{"formula": "reaction Ir(acac)3* + O* → Ir(CH3C(O)CC(CH3)O)(acac)2* + OH* on Ir(211) precovered with 5.5 O per nm²", "case": "1.82 nm² cell, acac: acetylacetonate", "xc": "r²SCAN+rVV10//rev-vdW-DF2", "remark": "the same calculation in rev-vdW-DF2 missed its lab check on clean surfaces' barriers; the layer rearranges into a higher form than its reference, and a lower one may exist; the search may have missed a lower arrangement of the layer", "E_TS − E_IS, with the reactants adsorbed separately as the initial state [eV]": 1.03}